{"compound": "amorphous InGaZnO4 of low density (5.24 g/cm³)", "system": "O atom (bonded to 3 Zn; 3.00 Å from the defect) at an O vacancy with one H 3.7 Å away (charge -1; as H on metal; the missing O was bonded to 1 In and 2 Zn; the metals nearest to the vacant site are In at 1.7 Å, Zn at 1.8 Å, Zn at 1.9 Å, Zn at 2.5 Å and Zn at 3.2 Å)", "method": "HSE06 on r²SCAN geometries", "remark": "such values missed their lab check; a learned potential made the glass; metals trap two of the electrons, and in HSE06 such forms are almost never as stable as charge +1", "¹⁷O quadrupole coupling C_Q (eQV_zz/h) [MHz]": 4.04}
{"compound": "a-Ga-Zn-O (cation ratio Ga:Zn = 5:1)", "system": "O atom (bonded to 1 Ga and 2 Zn; 3.06 Å from the defect) at an O vacancy holding one H (charge -1; as H on metal; the missing O was bonded to 3 Ga and 1 Zn; nearest metals Ga at 1.6 Å, Ga at 1.7 Å, Ga at 2.3 Å, Zn at 2.6 Å and Ga at 3.4 Å)", "method": "HSE06 on r²SCAN geometries", "remark": "such values missed their lab check; a learned potential made the glass; metals trap two of the electrons", "¹⁷O quadrupole coupling C_Q (eQV_zz/h) [MHz]": 5.21}